Computed values

## NbWC in P4/nmm
DFT (r2SCAN) results
electronic density of states near the Fermi level (within about 0.2 eV): 0.476 states/eV per atom
Drude plasma energy ħω_p averaged over directions: 6.580 eV
in-plane Drude plasma frequency: 6.494 eV
ω_p ∥ c: 6.747 eV
orientation-averaged ρλ product: 8.351 10⁻¹⁶ Ω m²
basal-plane ρλ: 8.800 10⁻¹⁶ Ω m²

## VPtGa in F4̄3m, #216
PET-OMAD-S (machine-learned potential) results
V/N: 16.5 Å^3/atom

## Nb2TiMo in C2/m
DFT (LDA) results
electronic density of states near the Fermi level (within about 0.2 eV): 1.263 states/eV per atom
average Fermi velocity: 4.492 10⁵ m/s

## Pb₃GeSSe₃ in Cm, #8
hybrid DFT (HSE06) results
density: 7.270 g/cm3
average nearest-neighbour interatomic distance: 2.791 angstrom
lattice parameter along the a axis: 14.35 angstrom
b: 4.215 angstrom
c-axis length: 7.358 angstrom
lattice parameter β (conventional cell): 98.65 degrees

## LiLaTe2 in R-3m
DFT-PBEsol results
lowest ω_opt(Γ) (< 0 if imaginary): 90.75 cm^-1

## hexagonal BaBr₂, ε_[11̄00] = +3%, uniaxial
G0W0+BSE results
refractive index at 589 nm including excitonic effects: 1.961
experimental value: unstrained BaBr2 (Pnma): refractive index = 1.793 (at 589 nm)

## CsCaP in P4/nmm, #129
PET-OMat-S (machine-learned potential) results
K_0: 21 GPa

## LaLuY₂O₆ in Pm, #6
hybrid DFT (HSE06) results
calculated band gap: 5.43 eV

## NbRu2Al in Fm-3m
MS1 results
calculated band gap: 0.00 eV

## ZrCoPtZn in F4̄3m, #216
hybrid DFT (HSE06) results
E_f: -0.79 eV/atom

## Cs₃LaIn₂S₆ in Cm, #8
DD-r2SCANH results
calculated minimum direct band gap: 3.673 eV

## LaIrP in I41md
DFT (r2SCAN) results
E_f: -1.32 eV/atom

## ordered Mg₀.₇₅Hg₀.₂₅S in Cmmm, #65, sheared by +3.6% between the [100] and [010] axes
HISS results
remark: without LO-TO splitting
highest Γ-point phonon frequency: 327 cm^-1

## PtNi4Al5 in P4/mmm
DFT-PBEsol results
K_0: 178 GPa

## K2ScSbTe3S in Pm, +1.2% uniaxial strain along [001]
DFT (r2SCAN) results
maximum distance from Sb to its first-shell neighbors: 3.203 angstrom
avg. transverse strain ε_T: -0.275 %

## Cs3AuF6 in P-1, at 4 GPa
HSE12 results
V/N: 20.4 Å^3/atom

## Ta₂BeNb₃ in R3̄m, #166
MACE-MPA-0 (machine-learned potential) results
V/N: 17.1 Å^3/atom

## LaGaSe₂ in P2₁, #4, under 1 GPa pressure
hybrid DFT (HSE06) results
lowest ω_opt(Γ) (< 0 if imaginary): 47.62 cm^-1

## CsBC in P6₃/mmc, #194
WC results
electronic density of states near the Fermi level (within about 0.2 eV): 0.088 states/eV per atom

## ordered In₀.₅Al₀.₅Sb in P4̄m2, #115, (001) biaxial strain, ε = +1.6%
hybrid DFT (HSE06) results
V/N: 32.6 Å^3/atom

## AuAlS₂ in R3̄m, #166
PET-OMat-S+D3(BJ) (machine-learned potential) results
K_0: 88 GPa

## Li2YAlO4 in I-42m, on the lattice of Li2LaAlO4
GW (G₀W₀@PBEsol) results
calculated band gap: 6.40 eV

## S in Cmme, at 2 GPa
rVV10 results
remark: without LO-TO splitting
highest Γ-point phonon frequency: 706 cm^-1
experimental value: S (orthorhombic (rhombic), Fddd) at ambient pressure: highest zone-centre phonon = 473 cm⁻¹ (polycrystal, 300 K, Raman-active Ag internal mode, Raman scattering)

## Cd2Mg3S2Te3 in R3m, +2% biaxial strain in the (0001) plane
PET-MAD-S 1.6 (machine-learned potential) results
lowest ω_opt(Γ) (< 0 if imaginary): 23.15 cm^-1

## ScNi₄Pb in Cmmm, #65
r2SCAN+rVV10 results
electronic density of states near the Fermi level (within about 0.2 eV): 0.881 states/eV per atom

## MgZnY₄O₈ in F4̄3m, #216
DD-r2SCANH results
calculated band gap: 6.12 eV

## Ba₂TiPdO₆ in Fm3̄m, #225
DFT (r2SCAN) results
E_f: -2.50 eV/atom

## Rb₂KCl₃ in P3̄m1, #164
WC results
calculated minimum direct band gap: 5.021 eV

## ordered InSe₂.₅S₀.₅ in P1, #1
optB86b-vdW results
remark: doubtful: it includes the strain energy of another functional's geometry
E_f: -0.27 eV/atom

## InAl3P2As2 in Cm
DFT (LDA) results
remark: doubtful: it includes the strain energy of another functional's geometry
E_f: -0.45 eV/atom

## Cd₅Ag in P6̄m2, #187, in the Au₅Ag lattice
vdW-DF-cx results
remark: doubtful
electronic density of states near the Fermi level (within about 0.2 eV): 0.237 states/eV per atom

## Li₂MgCdAs₂ in P4̄m2, #115
PET-MAD-S 1.6+D3(BJ) (machine-learned potential) results
elastic tensor component C44: 41.52 GPa
Hill-averaged Poisson ratio: 0.208
longitudinal acoustic velocity (polycrystalline average): 4.988 km s⁻¹
polycrystalline transverse sound velocity: 3.028 km s⁻¹
Debye temperature from elastic constants: 369.9 K